According to DFT (PBE), the (0001) surface plane of Mg3Au (P63/mmc) (film 12.9 angstroms in thickness) has a workfunction of 3.32 eV.

At the PET-MAD-S 1.6 (machine-learned potential) level, the (010) surface plane of InBr (Cmcm) (film 12.1 angstroms in thickness) shows a surface energy of 0.09 J/m².

At the DFT (PBEsol) level, HfPtSi2 (Pmn21) shows a density of states within about 0.2 eV of the Fermi energy of 0.289 states/eV per atom, a G_H of 51.30 GPa and a VRH Young's modulus of 140.5 GPa.

According to DFT (r2SCAN), the (11-20) surface plane of SiSn (P3m1) (4.2-Å-thick slab passivated with hydrogen) has a calculated direct gap E_g,dir of 2.222 eV.

According to DFT (PBE), Al4PSb2As (Cm) has a speed of sound (longitudinal, polycrystalline) of 5.393 km/s, a transverse sound velocity v_t of the polycrystalline aggregate of 3.085 km/s and a Debye temperature derived from elastic moduli of 344.9 K.

At the DFT (PBEsol) level, the (001) surface plane of MgF2 (Pa-3) (film 4.9 angstroms in thickness) shows an electron affinity of 2.51 eV.

At the rev-vdW-DF2 level, the (0001) surface of hcp La (P63/mmc) (14.9 Å film) (remark: doubtful: it includes the strain energy of another functional's geometry) shows a surface energy of 0.87 J/m².

According to DFT (r2SCAN), InGaTe2 (R-3m) has a density of states within about 0.2 eV of the Fermi energy of 0.439 states/eV per atom and a Fermi-surface average of v_F of 8.378 10⁵ m/s.